First-principles data

compound & symmetry & system & method & formation energy [eV] \\
\hline
AlZr$_2$N MAX phase & - & neutral nitrogen monovacancy, N-rich & DFT-r2SCAN & 4.83 \\
olivine-type SmNaGeO$_4$ & - & neutral oxygen monovacancy, O-rich & DFT-r2SCAN & 3.98 \\
Gd3YV4O16 & C222 & neutral V vacancy, V-rich & r2SCAN+U & 12.59 \\
molybdenum sulfide selenide & P-3m1 & neutral molybdenum monovacancy, Mo-rich & r2SCAN+rVV10 & 6.43 \\
MgGeTeO$_6$ & P4$_2$nm & neutral oxygen monovacancy, O-rich & r2SCAN+rVV10 & 3.00 \\
Ge$_3$SbTe$_6$ & P2$_1$/m & neutral antimony monovacancy, Sb-rich & r2SCAN+rVV10 & 0.87 \\
ErZnAsSe & P4/nmm & neutral Se vacancy, Se-rich & DFT-r2SCAN & 5.04 \\
InGeSe$_3$ & P-31m & neutral selenium monovacancy, Se-rich & HSE06+D3 & 1.72 \\
Pr2CoN3 & Immm & neutral N vacancy, N-rich & r2SCAN+rVV10 & 0.26 \\
Sr3Pt3Zn2 & Cmcm & neutral Zn vacancy, Zn-rich & DFT-r2SCAN & 1.24 \\
ZnNi$_{15}$Ge$_4$ & P4/mmm & neutral zinc monovacancy, Zn-rich & DFT-r2SCAN & 2.48 \\
ZnCaO$_2$ & Pnma & neutral zinc monovacancy, Zn-rich & DFT-r2SCAN & 4.83 \\
Ag$_4$Cu$_4$Sr$_3$ & Immm & neutral strontium monovacancy, Sr-rich & DFT-r2SCAN & 2.50 \\
C15 Ir$_2$La & - & neutral iridium monovacancy, Ir-rich & DFT-r2SCAN & 2.05 \\
Ti$_3$N$_2$ & R-3c & neutral nitrogen monovacancy, N-rich & DFT-r2SCAN & 3.93 \\
Th$_3$AsN$_3$ & R-3 & neutral nitrogen monovacancy, N-rich & DFT-r2SCAN & 2.65 \\